Computed values

MnFeO2 (space group C2/m) | r²SCAN+U | bulk modulus: 162 GPa